Simulation summary

Calculations on HgNpO4 (Cmmm) (temperature: 300) with Boltzmann equation in PET-OMat, on a structure that the potential relaxed and DFT didn't yield a MLIP-BTE ⟨κ_lat⟩ at 300 K of 4.36 W/m-K, a lattice contribution to the thermal conductivity at 300 K, maximum over all directions (Boltzmann transport, machine-learnt potential) of 7.01 W/m-K, a Boltzmann-transport lattice thermal conductivity κl along the poorest-conducting direction at 300 K from a machine-learned force field of 1.00 W/m-K, a lattice thermal conductivity anisotropy ratio κ_max/κ_min at 300 K (BTE, machine-learned potential) of 7.00, an average lattice thermal conductivity without isotope scattering at 300 K from the Boltzmann transport equation with a machine-learned interatomic potential of 4.37 W/m-K and an avg. phonon linewidth/frequency (300 K, BTE, ML potential) of 3.00 %.
With r2SCAN meta-GGA, we obtain for Ba3Zn7O10 (Pmmm) a G-modulus of 47 GPa and a tensile modulus of 126 GPa.
With r²SCAN+U, we obtain for VWO5 (P4/nmm) a formation enthalpy of -2.25 eV/atom.
Calculations on Bi5Pd2Ge3Sb5O30 (C2) with r²SCAN+rVV10 yield a formation enthalpy of -1.50 eV/atom.